First-principles data

[RPBE//r²SCAN+rVV10] α-cristobalite SiO2(101) terminated by 4.9 non-geminal single silanol groups per nm², reaction O-Hf(NEtMe)3* + MeNH2 → O-Hf(NHMe)(NEtMe)2* + HNEtMe (co-reactant's ligand exchange; following O-H* + Hf(NEtMe)4 → O-Hf(NEtMe)3* + HNEtMe; the grafted Hf is bonded to one O and one OH of the surface), 1.63 nm² cell (remark: r2SCAN+rVV10 missed its lab check on barriers; a barrierless path may exist; a lower path may exist): Ea from the adsorbed state = 1.04 eV, ΔE‡ measured from the infinitely separated reactants = 0.72 eV
[r²SCAN+rVV10] Si(100)-(2×1), with one H on each dimer atom, etch step (*O)(*Si)(*SiH)SiF + HF(g) + H2O(g) → (*O)(*Si)SiF2 + *SiH2 + H2O(g) (HF breaking the Si-Si dimer bond, with H2O as the proton's relay; O inserted in one of its back bonds), 1.18 nm² cell (remark: this method missed its lab check on barriers): Ea from the adsorbed state = 1.05 eV, relative energy of the transition state, with the separated reactants as zero = 0.10 eV, barrier for the reverse step, starting from the adsorbed products = 2.28 eV
[HSE06-D3(BJ)//r²SCAN+rVV10] clean amorphous HfO2 surface, etch step *Hf + *OH + HF(g) → *Hf-F + H2O(g) (HF turning OH into H2O; once the site has reacted with 1 HF), 1.19 nm² cell (remark: not checked against measurements; one patch of a glass that a learned potential made): Ea from the adsorbed state = 0.18 eV, relative energy of the transition state, with the separated reactants as zero = -0.29 eV, barrier for the reverse step, starting from the adsorbed products = 0.25 eV, overall activation energy with desorption included, taken as the largest climb from any state to a later one = 0.51 eV
[RPBE//r²SCAN+rVV10] β-Si3N4(0001) surface with 6.0 NH2 and 6.0 NH groups per nm², etch step (*N)2(*NH)SiF + H2O(g) → (*N)(*NH)SiF(OH) + *NH (H2O breaking the Si-N back bond (to *N)), 1.50 nm² cell (remark: r2SCAN+rVV10 missed its lab check on barriers; a lower path may exist): Ea from the adsorbed state = 3.01 eV, relative energy of the transition state, with the separated reactants as zero = 2.86 eV, energy barrier for the back reaction = 2.07 eV